Simulation summary

crystal; case; theory; remark; result
TiSi₂O₆ glass; reaction Si-O + NH3 → Si-NH2 + H-O of one molecule with one Si-O bond, attack on Si bonded to 4 O, cleaving one typical 1.61 Å bond to O that bridges 2 Si at 134°; r2SCAN+rVV10; "a learned potential made the glass; other bonds change too; the attacked bond doesn't fully break; counted from a lower form of the glass"; "zero-point correction to the transition-state energy (relative to the free gas and the empty glass) 0.05 eV; zero-point correction to the reaction energy (from the free gas and the empty glass) 0.12 eV"
bare In0.5Ga0.5As(110); etch step COF2(g) → COF (on 1 As) + F (on 1 In) (COF2 breaking its C-F bond), 1.46 nm² cell; r2SCAN+rVV10; "the alloy is an ordered stand-in; the saddle covers only a later part of the step"; zero-point correction to the transition-state energy (relative to the separated reactants) -0.04 eV
Hf₂Si₂O₅N₂ glass; reaction Si-O + H2 → Si-H + H-O of one molecule with one Si-O bond, one bond picked for low E_TS, r = 1.64 Å, attacked Si coordination: 3 O + 1 N, leaving O coordination: 1 Si + 2 Hf at 90°/138° to the bond; r2SCAN+rVV10; "a learned potential made the glass; other bonds change too; the attacked bond doesn't fully break"; "zero-point correction to the transition-state energy (relative to the free gas and the empty glass) 0.07 eV; zero-point correction to the reaction energy (from the free gas and the empty glass) 0.23 eV"
amorphous Si₂N₂O surface with 1.7 NH₂/nm², 3.4 OH/nm² and 3.4 NH/nm²; etch step (*N)(*O)2SiF + HCl(g) → (*N)(*O)SiClF + *OH (HCl breaking the Si-O back bond), at the Si initially bonded to F (1.59 Å), O (1.62 Å), O (1.62 Å) and N (1.70 Å), breaking its 1.62 Å bond, 1.18 nm² cell; r2SCAN+rVV10; "one patch of a glass that a learned potential made; one site of one small amorphous model; the surface is metastable, as it has a lower form"; zero-point correction to the transition-state energy (relative to the separated reactants) 0.08 eV